crystal & space group & functional & result \\
\hline
C$_{20}$H$_8$O$_6$ & #109 & r2SCAN+rVV10 & electron effective mass for density of states calculations 15 m_0; CB effective density of states at 300 K 1.5e+21 cm^-3; energy separation to the next conduction band 0.00 eV; m$_h$* 5.0 m_0; density-of-states mass m$_d$* for holes 11 m_0; valence band effective density of states N$_v$ at 300 K 8.8e+20 cm^-3 \\
AcIF$_2$ & #164 & r2SCAN+rVV10 & electron effective mass for density of states calculations 1.8 m_0; CB effective density of states at 300 K 6.3e+19 cm^-3; energy separation to the next conduction band 0.31 eV; m$_h$* 2.0 m_0; density-of-states mass m$_d$* for holes 4.3 m_0; valence band effective density of states N$_v$ at 300 K 2.2e+20 cm^-3 \\
Li3Mn2Cr2O8 & P-1 & r2SCAN+U & electron effective mass for density of states calculations 1.4 m_0; CB effective density of states at 300 K 4.1e+19 cm^-3; CB1–CB2 separation within the CBM spin channel 0.38 eV; energy separation to the opposite-spin conduction band minimum 0.81 eV; m$_h$* 1.7 m_0; density-of-states mass m$_d$* for holes 1.3 m_0 \\
VZnMg$_{14}$O$_{16}$ & #123 & r2SCAN+U & electron effective mass for density of states calculations 0.38 m_0; CB effective density of states at 300 K 5.9e+18 cm^-3; CB1–CB2 separation within the CBM spin channel 1.71 eV; density-of-states mass m$_d$* for holes 28 m_0; valence band effective density of states N$_v$ at 300 K 3.7e+21 cm^-3; ΔE to next VB (same spin) 0.00 eV \\
NiRbH$_3$ & #194 & DFT (r2SCAN) & electron effective mass for density of states calculations 2.1 m_0; CB effective density of states at 300 K 7.8e+19 cm^-3; CB1–CB2 separation within the CBM spin channel 0.00 eV; m$_h$* 1.6 m_0; density-of-states mass m$_d$* for holes 6.9 m_0; valence band effective density of states N$_v$ at 300 K 4.5e+20 cm^-3 \\
TlBSe3 & Cc & DFT (r2SCAN) & electron effective mass for density of states calculations 0.68 m_0; CB effective density of states at 300 K 1.4e+19 cm^-3; energy separation to the next conduction band 0.73 eV; m$_h$* 1.2 m_0; density-of-states mass m$_d$* for holes 1.5 m_0; valence band effective density of states N$_v$ at 300 K 4.4e+19 cm^-3 \\
bismuth sesquioxide (Bi$_2$O$_3$) & #164 & DFT (r2SCAN) & electron effective mass for density of states calculations 0.73 m_0; CB effective density of states at 300 K 1.6e+19 cm^-3; energy separation to the next conduction band 3.03 eV; m$_h$* 1.0 m_0; density-of-states mass m$_d$* for holes 2.7 m_0; valence band effective density of states N$_v$ at 300 K 1.1e+20 cm^-3 \\
ZnCr2O7 & P21 & DFT (r2SCAN) & electron effective mass for density of states calculations 7.9 m_0; CB effective density of states at 300 K 5.6e+20 cm^-3; energy separation to the next conduction band 0.00 eV; m$_h$* 8.7 m_0; density-of-states mass m$_d$* for holes 9.1 m_0; valence band effective density of states N$_v$ at 300 K 6.9e+20 cm^-3 \\
Zn2InCr3S8 & R-3m & DFT (r2SCAN) & electron effective mass for density of states calculations 1.3 m_0; CB effective density of states at 300 K 3.9e+19 cm^-3; CB1–CB2 separation within the CBM spin channel 0.02 eV; m$_h$* 2.8 m_0; density-of-states mass m$_d$* for holes 5.1 m_0; valence band effective density of states N$_v$ at 300 K 2.9e+20 cm^-3 \\
UCa$_4$N$_4$ & #12 & DFT (r2SCAN) & electron effective mass for density of states calculations 2.4 m_0; CB effective density of states at 300 K 9.4e+19 cm^-3; CB1–CB2 separation within the CBM spin channel 0.28 eV; density-of-states mass m$_d$* for holes 16 m_0; valence band effective density of states N$_v$ at 300 K 1.6e+21 cm^-3; ΔE to next VB (same spin) 0.11 eV \\
Ru$_2$Cs$_4$OCl$_{10}$ & #61 & r2SCAN+rVV10 & electron effective mass for density of states calculations 23 m_0; CB effective density of states at 300 K 2.8e+21 cm^-3; energy separation to the next conduction band 0.00 eV; m$_h$* 17 m_0; density-of-states mass m$_d$* for holes 7.7 m_0; valence band effective density of states N$_v$ at 300 K 5.3e+20 cm^-3 \\
AgSe$_3$I & #53 & r2SCAN+rVV10 & electron effective mass for density of states calculations 2.9 m_0; CB effective density of states at 300 K 1.2e+20 cm^-3; energy separation to the next conduction band 0.00 eV; m$_h$* 1.6 m_0; density-of-states mass m$_d$* for holes 2.5 m_0; valence band effective density of states N$_v$ at 300 K 1e+20 cm^-3 \\
C9H15NO7S & P1 & r2SCAN+rVV10 & electron effective mass for density of states calculations 1.9 m_0; CB effective density of states at 300 K 6.5e+19 cm^-3; energy separation to the next conduction band 0.74 eV; m$_h$* 10 m_0; density-of-states mass m$_d$* for holes 7.9 m_0; valence band effective density of states N$_v$ at 300 K 5.5e+20 cm^-3 \\
BaMgZnS3 & Cmcm & DFT (r2SCAN) & electron effective mass for density of states calculations 0.56 m_0; CB effective density of states at 300 K 1.1e+19 cm^-3; energy separation to the next conduction band 0.32 eV; m$_h$* 0.97 m_0; density-of-states mass m$_d$* for holes 1.1 m_0; valence band effective density of states N$_v$ at 300 K 3e+19 cm^-3 \\
GaInTeSe & #156 & r2SCAN+rVV10 & electron effective mass for density of states calculations 0.18 m_0; CB effective density of states at 300 K 1.9e+18 cm^-3; energy separation to the next conduction band 2.70 eV; m$_h$* 0.30 m_0; density-of-states mass m$_d$* for holes 1.1 m_0; valence band effective density of states N$_v$ at 300 K 2.8e+19 cm^-3 \\
LaAuSnTe3 & Cmcm & r2SCAN+rVV10 & electron effective mass for density of states calculations 0.85 m_0; CB effective density of states at 300 K 2e+19 cm^-3; energy separation to the next conduction band 0.46 eV; m$_h$* 0.37 m_0; density-of-states mass m$_d$* for holes 0.90 m_0; valence band effective density of states N$_v$ at 300 K 2.1e+19 cm^-3 \\